Calculated properties

When the ZrSiTe/1L-ZrS3 contact is calculated with r2SCAN+rVV10, the work of adhesion W_adh for rigid separation is 0.289 J/m2, the interface distance d is 3.42 Å, the contact work function is 4.91 eV and the shift of the vacuum level caused by the 2D overlayer is -0.0130 eV. We ran r2SCAN+rVV10 with HSE06 band edges on Fm-3m NaBr(100) on R3m BaTiO3(11-20) and found that its VBO (NaBr − BaTiO3) is -0.356 eV and its CBO (NaBr − BaTiO3) is 1.32 eV. When AlN (10-10) (P63mc) grown on InPS4 (100) (I-4) is calculated with r2SCAN+rVV10 with HSE06 band edges, the VBO (AlN − InPS4) is -0.689 eV and the CBO (AlN − InPS4) is 1.49 eV. When Ir(001) on Sc2O3(110) (bixbyite structure) is calculated with r2SCAN+rVV10 with HSE06 band edges, the Ec − EF at the interface is 2.74 eV.